DFT results

r2SCAN+SOC run on CsVCl₆ (F4̄3m) (remark: doubtful: it includes the strain energy of another functional's geometry) finished: energy of formation = -1.50 eV per atom
PBEsol run on Mg6Sn2O (P-3m1) finished: energy of formation = -0.67 eV per atom
rev-vdW-DF2 run on Sn₄Ge₄Se₅Te₃ (Pm) finished: energy of formation = -0.27 eV per atom
PET-OMAD-S (machine-learned potential) run on TaNbW₂ (P4/mmm) finished: energy of formation = -0.05 eV per atom
PBEsol run on HfTaNbWC4 (Cm) finished: energy of formation = -0.58 eV per atom
r2SCAN run on Ta6RhNi (Pm-3) finished: energy of formation = -0.21 eV per atom
LDA run on Bi₃GaS₃TeSe₂ (Pm) (remark: doubtful: it includes the strain energy of another functional's geometry) finished: energy of formation = -0.37 eV per atom
rSCAN run on Ba₃CaO₄ (Pm3̄m) finished: energy of formation = -2.78 eV per atom